DFT results

| formula | symmetry | functional | remark | result |
|---|---|---|---|---|
| Ni3Ag3O4 | R-3m | PET-OMat-S (machine-learned potential) | without LO-TO splitting | top zone-centre optical mode 629 cm⁻¹ |
| AuEuMg2 | Cmcm | PBEsol | - | calculated band-gap energy 0.00 eV |